Computed values

compound & symmetry & method & remark & result \\
\hline
HfCdCsF$_{7}$ & Cmcm, No. 63 & r2SCAN & - & closest Hf–F contact distance 2.02 angstrom; closest Cd–F contact distance 2.22 angstrom; closest Cs–F contact distance 3.03 angstrom \\
NaK$_{2}$AsO$_{4}$ & P2$_{1}$/m, No. 11 & r2SCAN & - & closest As–O contact distance 1.69 angstrom; closest Na–O contact distance 2.23 angstrom; closest K–O contact distance 2.61 angstrom \\
TaK$_{3}$Se$_{4}$ & Pnma, No. 62 & r2SCAN+rVV10 & - & electric field gradient V$_{zz}$ at Ta -3.01 ×10²¹ V/m²; EFG asymmetry parameter η at the Ta site 0.82; absolute value of the nuclear quadrupole coupling constant of tantalum 231 MHz; highest Ta NQR frequency 46.0 MHz \\
SnHfNa$_{2}$Te$_{4}$ & P2/m, No. 10 & r2SCAN+rVV10 & - & mean Bader atomic volume of sodium 10.2 Å^3; mean Bader atomic volume of hafnium 15.7 Å^3; mean Bader atomic volume of tin 23.9 Å^3; mean Bader atomic volume of tellurium 45.0 Å^3 \\
Co$_{2}$ScP$_{2}$ & I4/mmm, No. 139 & r2SCAN & - & stiffness coefficient c$_{11}$ 318 GPa; stiffness coefficient c$_{12}$ 74.6 GPa; stiffness coefficient c$_{13}$ 121 GPa; stiffness coefficient c$_{33}$ 332 GPa; stiffness coefficient c$_{44}$ 107 GPa; stiffness coefficient c$_{66}$ 99.2 GPa \\
RuNb$_{2}$Ta$_{2}$ & I4/mmm, No. 139 & r2SCAN & - & mean net atomic charge of Ta from Bader analysis 0.53 e; mean net atomic charge of Nb from Bader analysis 0.11 e; mean net atomic charge of Ru from Bader analysis -1.28 e \\
Pt$_{6}$FeY & P4/mmm, No. 123 & r2SCAN & - & closest Fe–Pt contact distance 2.73 angstrom; nearest-neighbour Pt–Pt distance 2.73 angstrom; closest Y–Pt contact distance 2.83 angstrom \\
YCeSe$_{2}$ & R$\bar{3}$m, No. 166 & r2SCAN+rVV10 & - & closest Y–Se contact distance 2.87 angstrom; closest Ce–Se contact distance 3.00 angstrom \\
Ir$_{3}$SrB$_{2}$ & P6/mmm, No. 191 & r2SCAN & metallic, and in good metals electrons carry most of the heat & electronic thermal conductivity at 300 K from the Wiedemann–Franz law (PBEsol) 59 W/m·K; K/μ 1.70; longitudinal wave speed c$_{L}$ 5.50 km s⁻¹; shear-wave speed c$_{s}$ 3.16 km s⁻¹; mean sound velocity v$_{m}$ 3.51 km s⁻¹; Debye temperature 436 K; minimum lattice thermal conductivity κ$_{min}$ 1.1 W/m·K \\
SnMnLaCaO$_{6}$ & P1, No. 1 & r2SCAN+U & - & stiffness coefficient c$_{44}$ 89.6 GPa; stiffness coefficient c$_{55}$ 77.9 GPa; stiffness coefficient c$_{66}$ 62.8 GPa; stiffness coefficient c$_{14}$ 4.1 GPa; stiffness coefficient c$_{15}$ -10.8 GPa; stiffness coefficient c$_{16}$ -20.4 GPa \\
La2Zn5Pb & Cmcm & r2SCAN & - & (ρλ)_max (worst transport axis) 51.8 ×10⁻¹⁶ Ω m² \\
LaFeBN & P4/nmm & r2SCAN & - & La 5d orbital occupancy per atom 1.7; mean energy of the filled lanthanum 5d states measured from the Fermi level -3.20 eV; La 4f orbital occupancy per atom 0.2; mean energy of the filled lanthanum 4f states measured from the Fermi level -2.41 eV; Fe 3d orbital occupancy per atom 6.7; mean energy of the filled iron 3d states measured from the Fermi level -2.16 eV \\
BaMgF6 & C2/m & r2SCAN shifted to the HSE06 gap & - & calculated absorption edge offset above E$_{g}$ 0.08 eV; direct absorption onset at α = 10 μm⁻¹ 3.24 eV; α$_{direct}$ at λ = 589 nm 0.00 per μm; maximum theoretical PV efficiency for a 0.5-micrometer-thick absorber (direct absorption only) 3.0 % \\
CdTcF6 & R-3 & r2SCAN shifted to the HSE06 gap & - & n$_{o}$(589 nm) 1.60; refractive index at 589 nm for light polarized along c 1.62 \\
Sc$_{3}$BiK$_{4}$O$_{8}$ & R$\bar{3}$m, No. 166 & r2SCAN shifted to the HSE06 gap + spin-orbit coupling & - & long-wavelength index of refraction 2.00; ε$_{inf}$ 4.00; refractive index at a wavelength of 589 nm 2.06; long-wavelength birefringence 0.127; birefringence Δn at 589 nm 0.135; V$_{d}$ 21 \\
Ho3Ga5O12 & Ia-3d & r2SCAN & 4f levels left out & bandgap pressure coefficient α$_{P}$ 37.5 meV/GPa; calculated slope of E$_{g}$ versus the natural logarithm of volume -6.81 eV; calculated volume deformation potential of the minimum direct band gap -6.81 eV; inverse volume compressibility 182 GPa \\
Ca5Al5Bi & P-6m2 & r2SCAN & - & wavelength of the reflectance dip 510 nm; reflectivity at the dip wavelength 53 % \\
MoNaRbS$_{4}$ & P2$_{1}$/m, No. 11 & r2SCAN+rVV10 & - & mean Bader atomic volume of rubidium 28.1 Å^3; mean Bader atomic volume of sodium 9.8 Å^3; mean Bader atomic volume of molybdenum 14.2 Å^3; mean Bader atomic volume of sulfur 34.6 Å^3 \\
AgNdBaTe$_{2}$Se & Cmcm, No. 63 & r2SCAN+rVV10 & - & electric field gradient V$_{zz}$ at Ag -1.23 ×10²¹ V/m²; EFG asymmetry parameter η at the Ag site 0.31; electric field gradient V$_{zz}$ at Ba -1.30 ×10²¹ V/m²; EFG asymmetry parameter η at the Ba site 0.64; absolute value of the nuclear quadrupole coupling constant of barium 7.43 MHz; highest Ba NQR frequency 3.96 MHz \\
Ta2Cr2CoNi & Amm2 & r2SCAN & - & calculated E$_{gap}$ 0.00 eV \\
C$_{8}$H$_{10}$FN$_{3}$O$_{5}$ & P2$_{1}$, No. 4 & r2SCAN+rVV10 & - & bandgap pressure coefficient α$_{P}$ -40.3 meV/GPa; calculated slope of E$_{g}$ versus the natural logarithm of volume 0.66 eV; calculated volume deformation potential of the minimum direct band gap 0.72 eV; inverse volume compressibility 16.4 GPa \\
Na$_{5}$Ca$_{2}$AlP$_{4}$O$_{16}$ & Cc, No. 9 & r2SCAN & - & stiffness coefficient c$_{44}$ 35.3 GPa; stiffness coefficient c$_{55}$ 35.0 GPa; stiffness coefficient c$_{66}$ 30.2 GPa; stiffness coefficient c$_{15}$ 6.3 GPa; stiffness coefficient c$_{25}$ 12.8 GPa; stiffness coefficient c$_{35}$ -11.8 GPa \\
CoPrSb$_{3}$ & Pbcm, No. 57 & r2SCAN & - & net non-4f magnetic moment 0.00 μB per formula unit \\
SrNiZn & C2/m & r2SCAN & - & DOS at E$_{F}$ 0.61 per eV per atom \\
Ag$_{5}$La & F$\bar{4}$3m, No. 216 & r2SCAN & - & bulk modulus 86 GPa \\
VGaCs$_{2}$Br$_{6}$ & Fm$\bar{3}$m, No. 225 & r2SCAN+U+rVV10 & - & formation enthalpy -1.39 eV/atom \\
AlNiSc$_{4}$ & F$\bar{4}$3m, No. 216 & r2SCAN & - & DOS at E$_{F}$ 0.82 per eV per atom \\
InHfMg & P6$_{3}$/mmc, No. 194 & r2SCAN & - & (ρλ)_max (worst transport axis) 51.1 ×10⁻¹⁶ Ω m² \\
Rh$_{3}$SBr$_{7}$ & P3m1, No. 156 & r2SCAN + spin-orbit coupling & - & valence-band spin splitting Δ$_{v}$ 27 meV; SOC-induced conduction-band spin splitting 33 meV \\
C$_{12}$H$_{8}$N$_{6}$O$_{2}$S$_{2}$ & P$\bar{1}$, No. 2 & r2SCAN+rVV10 & - & mean Bader atomic volume of carbon 9.3 Å^3; mean Bader atomic volume of hydrogen 5.4 Å^3; mean Bader atomic volume of oxygen 15.3 Å^3; mean Bader atomic volume of nitrogen 14.2 Å^3; mean Bader atomic volume of sulfur 19.4 Å^3 \\
Ir$_{3}$Fe & Imm2, No. 44 & r2SCAN + spin-orbit coupling & - & MAE density 5.74 MJ/m³; E$_{MAE}$ 2.0 meV per magnetic atom \\
Ni$_{4}$Y$_{8}$Ba$_{5}$O$_{21}$ & I4/m, No. 87 & HSE06 & - & calculated E$_{gap}$ 3.38 eV \\